Simulation summary

r2SCAN+rVV10 gives tetragonal Ga2GeSb (I-42d) an interband ε2 at 3 eV of 5.9 and an interband ε2 at 5 eV of 10.
r2SCAN+rVV10 predicts that KTl2RuBr8 (P2/m) has an interband ε2 at 3 eV of 1.7 and an interband ε2 at 5 eV of 2.3.
r²SCAN gives Ho7Rh3 (P63mc) an interband ε2 at 3 eV of 15 and an interband ε2 at 5 eV of 5.1.
r²SCAN predicts that orthorhombic Y5ScRh6 (Cmmm) has an interband ε2 at 0.5 eV of 78, an interband ε2 at 0.75 eV of 42, an interband ε2 at 1 eV of 33, an interband ε2 at 1.25 eV of 19, an interband ε2 at 1.5 eV of 14 and an interband ε2 at 2 eV of 8.7.
r²SCAN gives Y2CBi (R-3m) an interband ε2 at 0.5 eV of 23, an interband ε2 at 0.75 eV of 26, an interband ε2 at 1 eV of 26, an interband ε2 at 1.25 eV of 11, an interband ε2 at 1.5 eV of 12 and an interband ε2 at 2 eV of 12.
r²SCAN predicts that tetragonal Ca2Pd3P4 (I4/mmm) has an interband ε2 at 0.5 eV of 37, an interband ε2 at 0.75 eV of 37, an interband ε2 at 1 eV of 27, an interband ε2 at 1.25 eV of 21, an interband ε2 at 1.5 eV of 19 and an interband ε2 at 2 eV of 12.
r2SCAN+rVV10 predicts that monoclinic CuSbTe3 (P21/m) has an interband ε2 at 3 eV of 15 and an interband ε2 at 5 eV of 6.5.
r²SCAN predicts that monoclinic Ca2Mg6Zn (C2/m) has an interband ε2 at 3 eV of 5.2 and an interband ε2 at 5 eV of 1.7.
r²SCAN gives monoclinic InTa5S8 (C2/m) an interband ε2 at 0.5 eV of 13, an interband ε2 at 0.75 eV of 9.6, an interband ε2 at 1 eV of 13, an interband ε2 at 1.25 eV of 17, an interband ε2 at 1.5 eV of 15 and an interband ε2 at 2 eV of 11.
r2SCAN+rVV10 gives Y4SbTe3 (Cmmm) an interband ε2 at 0.5 eV of 20, an interband ε2 at 0.75 eV of 4.5, an interband ε2 at 1 eV of 2.1, an interband ε2 at 1.25 eV of 1.6, an interband ε2 at 1.5 eV of 1.5 and an interband ε2 at 2 eV of 2.6.
r²SCAN gives tetragonal Pd4PtAu3 (I4/mmm) an interband ε2 at 3 eV of 11 and an interband ε2 at 5 eV of 4.9.
r²SCAN predicts that tetragonal Ba2Ag3In4Sn (P-4m2) has an interband ε2 at 3 eV of 11 and an interband ε2 at 5 eV of 5.0.
r²SCAN gives tetragonal Co3Pt (I4/mmm) an interband ε2 at 0.5 eV of 82, an interband ε2 at 0.75 eV of 58, an interband ε2 at 1 eV of 39, an interband ε2 at 1.25 eV of 33, an interband ε2 at 1.5 eV of 26 and an interband ε2 at 2 eV of 24.
r²SCAN predicts that rhombohedral Sc4CuAu2Zn (R-3m) has an interband ε2 at 0.5 eV of 81, an interband ε2 at 0.75 eV of 27, an interband ε2 at 1 eV of 11, an interband ε2 at 1.25 eV of 8.4, an interband ε2 at 1.5 eV of 8.0 and an interband ε2 at 2 eV of 7.4.
r²SCAN gives monoclinic Sc2CuZn2 (C2/m) an interband ε2 at 0.5 eV of 102, an interband ε2 at 0.75 eV of 54, an interband ε2 at 1 eV of 37, an interband ε2 at 1.25 eV of 28, an interband ε2 at 1.5 eV of 20 and an interband ε2 at 2 eV of 11.
r²SCAN gives tetragonal Ba2Mg4GeSi3 (P-4m2) an interband ε2 at 3 eV of 20 and an interband ε2 at 5 eV of 5.8.
r²SCAN gives monoclinic SrMg3Cu (P21/m) an interband ε2 at 0.5 eV of 116, an interband ε2 at 0.75 eV of 60, an interband ε2 at 1 eV of 39, an interband ε2 at 1.25 eV of 26, an interband ε2 at 1.5 eV of 20 and an interband ε2 at 2 eV of 12.
r²SCAN predicts that monoclinic CaAgAu (C2/m) has an interband ε2 at 0.5 eV of 54, an interband ε2 at 0.75 eV of 31, an interband ε2 at 1 eV of 17, an interband ε2 at 1.25 eV of 14, an interband ε2 at 1.5 eV of 14 and an interband ε2 at 2 eV of 15.
r²SCAN gives orthorhombic Mo3Rh5 (Amm2) an interband ε2 at 0.5 eV of 143, an interband ε2 at 0.75 eV of 85, an interband ε2 at 1 eV of 67, an interband ε2 at 1.25 eV of 50, an interband ε2 at 1.5 eV of 49 and an interband ε2 at 2 eV of 44.
r²SCAN predicts that tetragonal La2Au3ZnGe4 (P-4m2) has an interband ε2 at 0.5 eV of 78, an interband ε2 at 0.75 eV of 44, an interband ε2 at 1 eV of 25, an interband ε2 at 1.25 eV of 21, an interband ε2 at 1.5 eV of 20 and an interband ε2 at 2 eV of 23.
r²SCAN predicts that Ca4AuIn (C2/c) has an interband ε2 at 3 eV of 3.0 and an interband ε2 at 5 eV of 4.1.
r²SCAN predicts that monoclinic La3IrC4 (C2/m) has an interband ε2 at 0.5 eV of 47, an interband ε2 at 0.75 eV of 41, an interband ε2 at 1 eV of 39, an interband ε2 at 1.25 eV of 31, an interband ε2 at 1.5 eV of 19 and an interband ε2 at 2 eV of 9.0.
r²SCAN predicts that NiPd2Sb4 (C2/m) has an interband ε2 at 3 eV of 13 and an interband ε2 at 5 eV of 5.3.
r²SCAN predicts that YPd5Sn (P4/mmm) has an interband ε2 at 3 eV of 13 and an interband ε2 at 5 eV of 7.3.